DFT results

MgP2 in Pna21 by DFT (r2SCAN) → density 2.07 g/cc, energy above the lowest-energy combination of other phases 63 meV atom⁻¹, E_coh 3.31 eV per atom
AlSr3Sb3 in No. 64 by r2SCAN+rVV10 → density 4.56 g/cc, energy above the lowest-energy combination of other phases -25 meV atom⁻¹, E_coh 3.63 eV per atom [lab value: density = 4.58 g/cm³ (orthorhombic, calculated from the unit cell, X-ray diffraction)]
(310) Cr3Si-type Mo3Si surface by DFT (r2SCAN) → surface formation energy 2.92 J m⁻²
NiHfGe in No. 62 by DFT-PBEsol → shear modulus μ 95 GPa, Young's modulus 240 GPa
WBiSbO6 in No. 5 by G0W0 from r2SCAN (with r2SCAN's spin-orbit coupling added) → minimum vertical band gap from one-shot GW with spin-orbit coupling 3.82 eV, calculated energy of the minimum direct gap above E_g in G₀W₀ with SO coupling 0.24 eV
Zr6RaO13 in No. 2 by r2SCANh → formation energy -3.64 eV per atom
(110) CuLaTeS surface in No. 14 by DFT (r2SCAN) → surface formation energy 0.55 J m⁻²
CoLaGeN in No. 129 by DFT (r2SCAN) → calculated energy gap 0.00 eV
TiAsTe in No. 71 by r2SCAN+rVV10 → formation energy -0.79 eV per atom
Cu2MgSiSe2S2 in Pmn21, temperature: 600, bands: hse06, carriers: electrons, doping: 19 by r2SCAN's bands fitted to HSE06's (with spin-orbit coupling) → input bandgap (HSE06+SOC) 2.42 eV
Ni3La4Sb8 in No. 121 by Meep, on r2SCAN+rVV10 → wire-grid polarizer extinction ratio at 365 nm 26.2 dB, 365 nm transmittance as a wire-grid polarizer 65 %
TiCdLi2O4 in No. 121 by DFT (r2SCAN) → total magnetic moment per atom 0.00 Bohr magnetons per atom
(111) MgLiP surface in No. 215 by DFT (r2SCAN) → surface formation energy 0.62 J m⁻²
Ti5Si3N in P63/mcm, (10-11) surface by DFT (r2SCAN) → surface formation energy 2.24 J m⁻²
Ni2Tb5Sb in No. 140 by r2SCAN+rVV10 → mean atomic volume 23.9 Å³ per atom
CdAlAsSe in R3m by DFT (r2SCAN) → ion-clamped dielectric constant (r²SCAN) 7.42